Calculated properties

Within r2SCAN+rVV10//rev-vdW-DF2, solid V(iPr-amd)(C5Me5)Cl (P21/c molecular crystal with 4 formula units in the primitive unit cell) (remark: the same calculation in rev-vdW-DF2 missed its lab check on differences between like compounds) is found to have a static sublimation energy (no vibrations) of 135.5 kJ/mol and a sublimation enthalpy at 298 K (estimated as the static energy minus 2RT) of 130.5 kJ/mol.

Within r2SCAN-D4//rev-vdW-DF2, solid Cr(C16H22Si2) (C16H22Si2 has SMILES C[Si](C)(c1ccccc1)[Si](C)(C)c1ccccc1) (molecular crystal, space group Pnma, 4 formula units per primitive cell) (remark: the same calculation in rev-vdW-DF2 missed its lab check on differences between like compounds) is found to have a static sublimation energy (no vibrations) of 112.0 kJ/mol, a sublimation enthalpy at 298 K of 107.1 kJ/mol and a D4 dispersion part of the static sublimation energy of 75.5 kJ/mol.